crystal	case	functional	remark	result
unsupported (111) nanosheet comprising 5 cationic layers of orthorhombic Pca21-HfO2	P ∥ c, F⁻(ads) on the P+ face and substitutional F_O on the P− face, 1 of each per 45 Å² cell	r²SCAN on r²SCAN+rVV10 geometries	not checked against measurements	surface energy per unit area (mean of both faces, relative to the crystal and free HF and H2O at 0 K) 0.88 J m⁻²; total energy referenced to the monoclinic (P21/c) bulk crystal and isolated HF and H2O at T = 0 K 308.6 meV per cation; relative energy of the parent bulk polymorph, referenced to bulk monoclinic P21/c 61.7 meV per cation; ΔE per added surface charge pair vs. the bare slab (HF consumed, H2O released, ΔE < 0 is favorable) -3.481 eV; ΔE_vac (P+ surface minus P− surface) 0.66 eV
unsupported (110) nanosheet comprising 8 cationic layers of orthorhombic Pca21-Hf0.5Zr0.5O2	c-axis polarization, alternating hafnium and zirconium planes, H2O uptake of 5 per 37 Å² per side	r²SCAN+rVV10	this method missed its lab check	surface energy per unit area (mean of both faces, relative to the crystal and free H2O at 0 K) -0.96 J m⁻²; E_ads per H2O on the clean slab (negative if exothermic) -1.341 eV
freestanding ZrO2 membrane with (111) faces and 8 cation layers, derived from the monoclinic P21/c polymorph	2 F in place of one O, substitution density 4 per 49 Å² on each surface	r²SCAN+rVV10	not checked against measurements	surface energy per unit area (mean of both faces, relative to the crystal and free HF and H2O at 0 K) -0.85 J m⁻²; total energy referenced to the monoclinic (P21/c) bulk crystal and isolated HF and H2O at T = 0 K -163.5 meV per cation; E(products) − E(reactants) per O replaced by 2 F when the clean slab reacts with HF and liberates H2O -1.861 eV; absolute vacuum-level difference between the two surfaces 0.00 eV; change in ionization potential relative to the bare film (from the bulk VBM, averaged over both surfaces) 2.55 eV